Computed values

r²SCAN on r²SCAN+rVV10 geometries predicts that the adsorbed product of the step O-GaMe2* + H2O → O-GaMe(OH)* + CH4 (earlier: GaMe3 binds at O-H and loses Me as CH4) on hydroxylated β-Ga2O3(010), with 5.8 terminal OH and 5.8 bridging OH per nm² (coverage 0.73 per nm²) (remark: the product may have lower forms) has an adsorption-induced vacuum level shift ΔE_vac (relative to the surface without adsorbate) of -0.28 eV.
RPBE at r²SCAN's lattice gives S substituting for C complexed with P substituting for Si in 4H-SiC (4H polytype, charge +1, Cs symmetry, local vibrational mode: the 3rd highest of 3, mostly of atoms other than the defect's P, in a phonon gap) (remark: its lab check passed, but had no case like this) a vibrational frequency in the harmonic approximation of 677 cm⁻¹.
PBEsol predicts that the band of the bend of OH bonded to Si (mixed with the Si-O stretch of OH bonded to Si; motion of the slab's own bonds; the higher in wavenumber of 2 such; one mode per cell) at the reacting site before the step O-MoOCl3* + H → O-MoOCl2* + HCl (earlier: MoOCl4 binds at O-H and loses Cl as HCl) on SiO2(101) (α-cristobalite, 4.9 single silanols/nm²) (A_cell = 1.6 nm²) (remark: not checked against measurements) has an infrared band strength per cell for out-of-plane polarisation of 38 km/mol.
HSE06 predicts that a Ge3≡Ge• dangling bond near the GeO2/Ge(001) interface (1.5 Å into the Ge from interface 2, total charge 0, reaction: Ge-H + H′2 → Ge-H′ + HH′) (remark: one path at one site in one model; more than one step, with one saddle converged; not checked against measurements) has a forward reaction barrier of 1.92 eV and a reverse activation energy of 1.90 eV.
ωB97M-V/C-PCM//B3LYP-D4 predicts that HF attack on a GeH2(SiH3)-SiH3 cluster representing SiGe with Ge–Si bond rupture in aqueous medium (6 extra explicit H2O, [etchant] = 1 M, direct route, no adduct) (remark: this method missed its lab check; the change with temperature is unreliable; ωB97M-V's barriers for Ge and SiGe are far above those from measured etch rates) has a log10 of the pseudo-first-order Eyring rate constant per bond in s⁻¹ at 80 °C and 1 mol/L etchant of -14.9.
r²SCAN+rVV10 predicts that the etch step SOCl2(g) → Cl (on 1 Si) + SOCl (on 1 Ge) (SOCl2 breaking its S-Cl bond) on Si0.5Ge0.5(100) p(2×2), clean, with buckled (asymmetric) dimers (1.22 nm² slab model) (remark: not checked against measurements; no saddle was found; one random arrangement of the alloy; the barrier from the intact adsorbed state is unknown) has an E_act (measured from the beginning of the reaction pathway) of 0.00 eV.
r2SCAN gives In substituting for Zn complexed with Al substituting for Zn in ZnSe (charge 0, Cs symmetry, local vibrational mode: the 3rd highest of 3) a mode kinetic energy fraction on the defect Al of 0.67, a modal KE fraction (In neighbour, 2.73 Å from defect Al) of 0.07, a kinetic energy distribution (KED) fraction for one selenium atom 2.57 Å from the defect's aluminum of 0.03 and a displacement angle θ relative to ⟨111⟩ (defect Al) of 7 degrees.
r2SCAN predicts that Ca on Al's site next to Zn on Al's site in alpha-Al2O3 in R-3c (in its lowest form at each charge) (remark: not checked against measurements) has a defect relaxation volume for q = 0 of 18.2 Å^3, a strain derivative of the formation energy in charge state 0 under tensile biaxial strain in the (001) plane of -482 meV/%, a dE_f/dε for uniaxial stress ∥ [100] (ε > 0 in tension, q = 0, min. over orientations) of -248 meV/% and a highest slope of formation energy vs. tensile strain among defect orientations, uniaxial stress along [100], charge 0 of -122 meV/%.
r2SCAN gives a vacancy of Ge in rutile GeO2 in P42/mnm (net spin 2 μB at charge 0 and 1 μB at charge -1) (remark: the same atoms are lower as another defect; the spin is unsure; such energies were too low in their lab check) a vertical emission energy for radiative capture of an electron by the defect in charge state 0 of 0.67 eV, a vertical photoionisation energy for electron release from charge state -1 of 2.41 eV, an Eem for hole capture at q = -1 (vertical, if radiative) of 0.09 eV and a vertical hole photoionization energy of the defect in charge state 0 of 1.84 eV.
PBEsol on HSE06 geometries gives an O vacancy (charge 0; 5.9 Å into the orthorhombic Hf0.5Zr0.5O2 from the interface; nearest its centre are Zr at 2.0 Å, Zr at 2.1 Å and Hf at 2.1 Å) in a stack of layer of (100)-oriented o-Hf0.5Zr0.5O2 with an amorphous SiO2 underlayer (remark: atoms' shifts narrowly missed their lab check; one small model of the interface; the alloy is an ordered stand-in) a defect-induced O 1s core-level binding energy shift (initial-state approximation, mean of 2 atoms at 2.8 Å from the defect centre) of 0.04 eV, a defect-induced O 1s core-level binding energy shift (initial-state approximation, mean of 2 atoms at 2.9 Å from the defect centre) of 0.09 eV, a defect-induced O 1s core-level binding energy shift (initial-state approximation, mean of 2 atoms at 3.0 Å from the defect centre) of 0.02 eV, a defect-induced O 1s BE shift in the initial-state approximation (one atom, 3.1 Å from the defect center) of 0.00 eV, a defect-induced Hf 4f BE shift in the initial-state approximation (one atom, 3.3 Å from the defect center) of -0.02 eV and a defect-induced O 1s BE shift in the initial-state approximation (one atom, 3.4 Å from the defect center) of 0.02 eV.
ωB97X-D3(BJ) predicts that the gas-phase silylation MoO2F2 + Si2Cl6 → MoO2(SiCl3)F + SiCl3F has a first reactant's reacting Mo–F bond length of 1.84 Å, a BO_Mayer(Mo–F) of the reacting bond in reactant 1 of 0.82, a Hirshfeld partial charge on the Mo atom of the first reactant of 1.10 e, a second-reactant Si-Si bond length for the bond that reacts of 2.31 Å, an order of the reacting silicon-silicon bond in the second reactant from Mayer analysis of 0.90 and a q_Hirshfeld(Si) at the reaction site in reactant 2 of 0.24 e.
r²SCAN+rVV10 on rescaled rev-vdW-DF2 geometries predicts that a layer of atomic F on the N-terminated ε-TaN(10-11) surface (F coverage of 4.8 atoms/nm²) (remark: the same calculation in rev-vdW-DF2 missed its lab check on pure metals) has a ⟨E_ads⟩ per F, reference HF(g) − ½ H2(g), negative if exothermic of -2.44 eV.
HSE06 on r²SCAN geometries gives a hydroxyl's O at interstitial H (charge -1; with two electrons trapped on metals) in Ga-Zn-O in the amorphous phase (Ga:Zn at. ratio 1:2) (remark: such values missed their lab check; a learned potential made the glass; some sites may ionize in a larger cell; some sites aren't minima in HSE06; most sites include a lasting rearrangement of the glass; most sites are probably less stable than at charge +1) a ¹⁷O C_Q magnitude (mean of the 10 sites with 1 Ga and 2 Zn neighbors) of 4.97 MHz, a size of the quadrupole coupling C_Q of ¹⁷O, mean over the 6 sites where it's bonded to 2 Zn of 6.52 MHz and a size of the quadrupole coupling C_Q of ¹⁷O, mean over the 8 sites where it's bonded to 3 Zn of 5.60 MHz.
PBEsol predicts that Ta/Ru(10-10) (single adatom) has a shortest interatomic distance to Ru at the top of the lowest hopping barrier of 2.28 Å, an adatom z coordinate at the saddle point of the easiest hop, with the clean surface's topmost atom at z = 0 of 1.41 Å, a net Bader charge at the saddle point of the lowest-energy hopping path of 0.84 e and an adatom local spin magnetic moment, magnitude, by Hirshfeld analysis at the saddle of the minimum-barrier hop of 0.00 μ_B.
r²SCAN+rVV10 gives Rh_5 on β-Si3N4(10-10) (4.5 NH2 nm⁻² and 4.5 NH nm⁻²) (adsorbed without reacting with the surface) (remark: this method missed its lab check; may include a change of the surface itself; an atom lies within the surface) an energy of the heaped or upright form relative to the flat-lying form of -2.00 eV.
rev-vdW-DF2 predicts that the reaction Ti(CH3)Cl3* → Ti(CH2)Cl3* + H* on Al-terminated γ-TiAl(110) precovered with 17.5 Al per nm² (1.37 nm² cell) (remark: this method missed its lab check on clean surfaces' barriers; DFT didn't follow the whole path) has an apparent activation energy relative to the gas-phase reactant of -0.04 eV and an ETS(covered) − ETS(clean), both relative to the gas phase of 0.91 eV.
PBEsol ΔSCF on r²SCAN+rVV10 geometries gives a C atom (in C12H29N3Ta; bonded to N and 3 C) of the adsorbed product of the step O-H* + Ta(NtBu)(NEt2)3 → O-Ta(NtBu)(NEt2)2* + HNEt2 on OH-terminated m-ZrO2(-111) (4.5 bridging OH nm⁻²) (surface coverage 0.75 nm⁻²) (remark: its lab check passed, but had no case like this; the product may have lower forms) a C 1s core-level binding energy (CLBE, from the surface's pre-adsorption vacuum level, aligned to one measured peak) of 290.38 eV.
HSE06 gives Sn substituting for Hf complexed with Lu substituting for Hf in monoclinic HfO2 in P2_1/c, no. 14 (charge +1, spin 1, about C1 symmetry, nucleus: Hf with 7 O at 2.01 to 2.34 Å, 3.77 Å from the atom with the most spin) (remark: the isotropic part lacks core polarization) a smallest-magnitude principal value of the ¹⁷⁷Hf hyperfine tensor of -11.9 MHz, a ¹⁷⁷Hf HFC principal value Aii (second largest in magnitude) of -13.3 MHz and a ¹⁷⁷Hf A-tensor eigenvalue of largest magnitude of -13.9 MHz.
HSE06 gives near-interfacial Cl_i defect in an a-Al2O3/a-InGa3Zn2O8 stack (1.3 Å deep in amorphous InGa3Zn2O8 measured from interface 2, +1 state with 1 Ga, 1 In and 1 Zn neighbours, -1 state with 1 Ga and 1 Zn neighbours) (remark: one site in one model; the defect moves or rebonds away from this site) a net spin magnetic moment in charge state -1 of 0.00 μ_B, a distance from the Cl atom to its nearest bonded neighbor, Zn, in the -1 charge state of 2.448 Å and an intrinsic atomic orbital charge, Cl atom, q = -1 of -0.34 e.
HSE06 predicts that near-interfacial H_i defect in an a-La2O3/a-HfO2 stack (at a depth of 5.3 Å in amorphous La2O3 from interface 2, bonded to 1 La + 1 O for q = +1 and to 3 La for q = -1) (remark: one site in one model; includes a wider rearrangement of the stack; this method missed its lab check; includes rebonding) has a ΔQ between the relaxed geometries of charge states +1 and -1 of 22.2 amu^½ Å.
RPBE on r²SCAN geometries gives Ga on Al's site in OsAl in Pm-3m (remark: not checked against measurements) a solution energy of Ga relative to bulk Ga and bulk Al of 0.98 eV.
r2SCAN predicts that wurtzite GaN with Mg on 16.7% of the cation sites and Sn on 16.7% of the cation sites (stress-free, one quasi-random Ga32Mg8Sn8N48 cell) (remark: not checked against measurements) has an ε⊥(0) relative to c at fixed strain of 10.26 and an ε33^S (static) of 11.46.
harmonic transition-state theory on r²SCAN+rVV10//rev-vdW-DF2 predicts that the reaction Al(CH3)2F* → Al(CH3)2* + F* on Rh(100) (remark: the same calculation in rev-vdW-DF2 missed its lab check on barriers; only an estimate, as no saddle converged; a reactant or product has no intact minimum) has a log10 kb (s⁻¹ per site, unit coverages) at 300 °C of 7.9.
ωB97M-V//ωB97X-D3(BJ) predicts that the gas-phase dissociation Mn(OH)(acac) → Mn(acac) + OH (acac: acetylacetonato) (remark: not checked against measurements) has a bond strength (BDE, 0 K) of 4.44 eV.
r²SCAN+rVV10 gives a tetragonal PbTiO3(001) thin film (space group P4mm) with copper (001) top and bottom electrodes shorted together (17 cation planes (TiO2 termination), fcc Cu in-plane strained to match the film, abrupt single-domain, layers numbered from the interface P points away from) (remark: not checked against measurements; the electrode is strained by up to 8.7%) an average cation charge from Bader analysis in cation layer 1 of 2.23 e, an average cation charge from Bader analysis in cation layer 2 of 1.44 e, an average cation charge from Bader analysis in cation layer 3 of 2.31 e, an average cation charge from Bader analysis in cation layer 4 of 1.43 e, an average cation charge from Bader analysis in cation layer 5 of 2.31 e and an average cation charge from Bader analysis in cation layer 6 of 1.43 e.
ωB97M-V//ωB97X-D3(BJ) predicts that the reactant complex of the gas-phase protolysis MoH2(EtCp)2 + HI → MoH(EtCp)2I + H2 (spin singlet) (remark: not checked against measurements) has an enthalpy change from the free reactants at 298 K of -29.3 kJ/mol.
optB88-vdW on rev-vdW-DF2 geometries gives an ordered monolayer of the amine C8H19N (R-NH2 → RNH2*, R = octyl) on bare CoSi2(111), ending in a Si-Co-Si trilayer (remark: this kind of calculation missed its lab check; at one density or more, not every molecule is bonded to the surface) a grafting density giving the lowest per-molecule energy (of 3.28, 4.1 and 5.47) of 3.28 molecules/nm².
r²SCAN+rVV10//rev-vdW-DF2 predicts that the reaction Al(CH3CH(CH2)CH3)2(Cp)* → Al(CH3CH(CH2)CH3)2* + (Cp)* on Al/Ru-terminated RuAl(110) (remark: the same calculation in rev-vdW-DF2 missed its lab check; the slab's lower magnetic state isn't used) has an apparent activation energy relative to the gas-phase reactant of -3.41 eV.
LAK on r²SCAN geometries predicts that an In atom (bonded to 6 O; 3.96 Å from the defect) at interstitial H (charge +1; as a hydroxyl; nearest metals In at 2.5 Å, Ga at 2.5 Å, In at 2.6 Å, In at 2.7 Å and Zn at 2.8 Å) in amorphous indium gallium zinc oxide with an atomic ratio of In:Ga:Zn = 3:1:2 (remark: such values missed their lab check, which had only other elements; a learned potential made the glass) has a ¹¹⁵In nuclear quadrupole coupling constant (C_Q) of -264 MHz.
HSE06 predicts that a vacant O site complexed with La substituting for Hf in hafnon (HfSiO4) (most stable configuration of each charge state) (remark: not checked against measurements) has a relaxation volume at charge +1, Fermi level at the top of the valence band of 14.1 Å^3, a defect relaxation volume in charge state +1 at EF = E_CBM of 18.0 Å^3, a ∂E^f/∂ε_biax, (001) plane, tensile ε > 0, q = +1, EF = VBM of -201 meV/%, a dE_f/dε for uniaxial stress ∥ [100] (ε > 0 in tension, q = +1, EF = E_VBM, min. over orientations) of -111 meV/% and a maximum strain derivative of the defect formation energy over orientations, uniaxial tension along [100], charge state +1, Fermi level at the VBM of -80 meV/%.
RPBE on r²SCAN geometries predicts that substitutional potassium on an titanium site in a-TiN (mean of the per-site values) (remark: not checked against measurements; a learned potential made the glass; some hops end in hardly any well; sites were chosen for an easy hop of the host's atom) has a hopping barrier to a neighbouring vacant Ti site of 0.64 eV.
r²SCAN+rVV10 gives a surface O atom (bonded to 3 La, and to Al of the adsorbate; 0.7 Å below the adsorbate-free surface's top heavy atom) beside the adsorbed product of the step O-H* + AlEt3 → O-AlEt2* + C2H6 on hydroxylated h-La2O3(0001) with 10.0 OH nm⁻² (surface coverage 0.83 nm⁻²) (remark: one of several forms of this termination; the surface is metastable, as it has a lower form; the product may have lower forms) an O-La bond length (min) of 2.44 Å, a maximum O–La bond length of 2.63 Å and an O–Al(ads) bond length of 1.77 Å.